Simulation summary

BiHf9Si5 (Amm2), pair in the middle configuration by DFT-r2SCAN -> D(E) averaged from about 0.4 eV below to about 0.4 eV above EF 0.554 states/eV per atom, pair binding energy (negative = bound) -0.311 eV
Au8Ca4SO15 (P1) by DFT-HSE06 -> theoretical largest gap near EF 2.991 eV, theoretical E_LUMO − E_HOMO 2.991 eV